formula  system  method  remark  lower end of the Pt–Pt bond-length range [angstrom]  max. Pt-Pt bond distance [angstrom]  platinum–bromine bond distance to the adsorbate [angstrom]
clean Pt(111)  surface Pt atom (bonded to 9 Pt, and to Br of the adsorbate; level with the adsorbate-free surface's top heavy atom; one of 3 alike) beside reacted HBr (split into Br (on Pt) and H (on Pt)), coverage 0.94 × 10¹⁴ cm⁻²  r²SCAN+rVV10  other products may be lower  2.68  2.99  2.57